We ran ωB97X-D3(BJ) on gaseous Ga(EtCp) (name: (ethylcyclopentadienyl)gallium) and found that its shortest Ga-C distance (center to ligand) is 2.393 Å and its longest Ga-C distance (center to ligand) is 2.402 Å.
We ran HSE06 on r²SCAN geometries on an O atom (bonded to 2 In and 1 Zn; 3.93 Å from the defect) at interstitial H (charge -1; as H on metal; nearest metals In at 1.9 Å, In at 2.1 Å, Ga at 3.1 Å, Zn at 3.3 Å and Zn at 3.5 Å) in low-density amorphous InGaZnO<sub>4</sub> (5.24 g/cm³) (remark: such values missed their lab check; a learned potential made the glass; usually not the lowest form at this charge) and found that its quadrupole coupling C_Q of ¹⁷O is 6.38 MHz.
When the gas-phase reaction GeMe3(NHEt) → GeMe3(NH2) + C2H4 is calculated with ωB97M(2)//PBE0-D3(BJ) (remark: not checked against measurements), the reaction enthalpy at 298 K is 67.3 kJ/mol.
When Al(EtCp)I adsorbed on Al/Ir-terminated IrAl(110) is calculated with r²SCAN+rVV10//rev-vdW-DF2 (remark: the same calculation in rev-vdW-DF2 missed its lab check; some starts fell apart, so it may be short-lived), the formation energy (against Al(s), CH4(g), HI(g) and H2(g)) is 3.01 eV.